Calculated properties

CsRbSe (space group F-43m), on the lattice of CsRbTe by GGA-PBEsol => computed energy gap 1.51 eV